rev-vdW-DF2 run on Zn(C2H5)2(a) → Zn(C2H5)(a) + C2H5(a) on chlorine-precovered ruthenium (0001) at 5.9 Cl nm⁻², 1.02 nm² cell (remark: this method missed its lab check on clean surfaces' barriers; no saddle was found on the path) finished: apparent barrier along the proposed path, referenced to the gas-phase reactant = -1.02 eV
RPBE//rev-vdW-DF2 run on SiH3SiH2–H bond-breaking step Si2H6* → SiH3SiH2* + H* on Si-terminated CoSi2(111) with 1.8 PF3 nm⁻² preadsorbed, 1.12 nm² cell (remark: the barrier may be far too high, as the top wasn't joined to the reactant; any barrier to entering the layer is left out; no saddle, as the path falls straight to the products) finished: apparent barrier along the proposed path, referenced to the gas-phase reactant = 0.71 eV
RPBE//rev-vdW-DF2 run on SiBr3I(ads) → SiBr3(ads) + I(ads) on C54-TiSi2(131) (Si/Ti termination, a < b < c) (remark: it probably has a faster way to split; no saddle, as the path falls straight to the products; the top lies below the separated reactants or products) finished: apparent barrier along the proposed path, referenced to the gas-phase reactant = -1.05 eV
r²SCAN+rVV10//rev-vdW-DF2 run on reaction Al(CH3CH(CH2)CH3)3* → Al(CH3CH(CH2)CH3)2* + CH3CH(CH2)CH3* on Al-terminated θ-CuAl2(001) precovered with 1.6 hfac per nm², 1.83 nm² cell, hfac: hexafluoroacetylacetonate (remark: the same calculation in rev-vdW-DF2 missed its lab check on clean surfaces' barriers; the barrier may be far too high, as the top wasn't joined to the reactant; no saddle, as the path falls straight to the products) finished: apparent barrier along the proposed path, referenced to the gas-phase reactant = -0.94 eV
rev-vdW-DF2 run on surface reaction O3* → O2* + O* over Ir(111) at a Me-amd coverage of 2.5 per nm², 1.61 nm² cell, Me-amd: N,N'-dimethylacetamidinate (remark: this method missed its lab check on clean surfaces' barriers; no saddle was found on the path) finished: apparent barrier along the proposed path, referenced to the gas-phase reactant = -3.09 eV
RPBE//rev-vdW-DF2 run on surface reaction SiI3CH3_ads → SiI2CH3_ads + I_ads on single-crystal Mo(110) (remark: it probably has a faster way to split; no saddle, as the path falls straight to the products; a reactant or product has no intact minimum; further bonds break past the saddle) finished: apparent barrier along the proposed path, referenced to the gas-phase reactant = 0.11 eV